DFT results

At the r2SCAN level, Yb$_{2}$ScSbO$_{6}$ (No. 14) shows a quadrupole coupling size (Sb) of 23.6 MHz and a highest NQR line (Sb) of 6.54 MHz. According to r2SCAN, CoAlSi (No. 11) has an elastic constant (C11) of 354 GPa, an elastic constant (C12) of 107 GPa, an elastic constant (C13) of 76.5 GPa, an elastic constant (C22) of 233 GPa, an elastic constant (C23) of 80.7 GPa and an elastic constant (C33) of 284 GPa. At the r²SCAN+rVV10 level, InAlSe$_{3}$ (No. 36) shows an electron effective mass of 0.23 electron masses. According to r2SCAN, Mg$_{4}$PdAg$_{2}$Au (No. 166) has an electrons per atom (filled shells, Pd 4d) of 9.7, a band centre from the Fermi level (filled shells, Pd 4d) of -3.02 eV, an electrons per atom (filled shells, Ag 4d) of 9.9, a band centre from the Fermi level (filled shells, Ag 4d) of -5.45 eV, an electrons per atom (filled shells, Au 5d) of 9.8 and a band centre from the Fermi level (filled shells, Au 5d) of -5.07 eV. According to r2SCAN, TiTaVIr (No. 216) has an electrons per atom (filled shells, Ir 5d) of 7.8 and a band centre from the Fermi level (filled shells, Ir 5d) of -4.04 eV. According to r2SCAN, Zr$_{3}$Co$_{2}$AuAl$_{3}$ (No. 189) has a plasma frequency of 2.22 eV, a rms Fermi velocity of 3.92 ×10⁵ m/s, a resistivity times mean free path of 41.4 ×10⁻¹⁶ Ω m², a lowest plasma frequency of 0.57 eV, a highest plasma frequency of 3.76 eV and a resistivity times mean free path along best axis of 14.8 ×10⁻¹⁶ Ω m². At the r²SCAN+U level, CaZnVF$_{6}$ (No. 163) shows a shear modulus of 29.7 GPa, a Young's modulus of 79.5 GPa, a Poisson ratio of 0.34, a density of 3.76 g/cm³, a hydrostatic bulk modulus of 78.9 GPa and a universal anisotropy index of 1.0. At the r2SCAN level, SrYPt10 (Pmmm) shows a volume of 18.4 Å³ per atom. At the r²SCAN+rVV10 level, CsLiMg$_{2}$Cl$_{6}$ (No. 15) shows a field gradient Vzz (Cs) of 7.02 ×10²¹ V/m², a field gradient's asymmetry (Cs) of 0.53, a quadrupole coupling size (Cs) of 0.582 MHz, a highest NQR line (Cs) of 0.121 MHz, a field gradient Vzz (Li) of 0.035 ×10²¹ V/m² and a field gradient's asymmetry (Li) of 0.03. At the r²SCAN+rVV10 level, RbLiZrSe3 (P21/m) shows a formation energy of -1.57 eV per atom. According to r²SCAN shifted to the HSE06 gap, Y(SeO$_{3}$)F (No. 11) has a refractive index at long wavelengths of 1.69, an electronic permittivity of 2.87, a refractive index at 589 nm of 1.72, a birefringence at long wavelengths of 0.182, a birefringence at 589 nm of 0.196 and a Abbe number of 44. According to r²SCAN+rVV10, C$_{13}$H$_{11}$N$_{3}$O$_{7}$ (No. 4) has a nearest neighbours (H–O) of 1.01 Å, a nearest neighbours (H–N) of 1.03 Å, a nearest neighbours (C–H) of 1.08 Å, a nearest neighbours (O–N) of 1.22 Å, a nearest neighbours (C–O) of 1.25 Å and a nearest neighbours (C–C) of 1.38 Å. According to r2SCAN, CoIn (No. 191) has a mean Bader basin volume (Co) of 14.0 Å³ and a mean Bader basin volume (In) of 21.5 Å³. At the r2SCAN level, ZrSnSb (No. 70) shows an electrons per atom (filled shells, Zr 4d) of 3.2, a band centre from the Fermi level (filled shells, Zr 4d) of -1.73 eV, an electrons per atom (filled shells, Sn 5s) of 1.5, a band centre from the Fermi level (filled shells, Sn 5s) of -6.91 eV, an electrons per atom (filled shells, Sn 5p) of 2.5 and a band centre from the Fermi level (filled shells, Sn 5p) of -2.28 eV. At the r2SCAN level, Ba$_{4}$Mg$_{3}$ (No. 166) shows an electrons per atom (filled shells, Ba 5p) of 6.0 and a band centre from the Fermi level (filled shells, Ba 5p) of -14.53 eV. According to r²SCAN+rVV10, C$_{16}$H$_{14}$FeN$_{2}$O$_{4}$S (No. 2) has an energy above hull of 234 meV/atom, a cohesive energy of 5.08 eV/atom and a density of 1.66 g/cm³.